Computed values

1. BaMg₂O₃ [Immm], under an applied pressure of 8 GPa: HSE06 theoretical bandgap 4.7 eV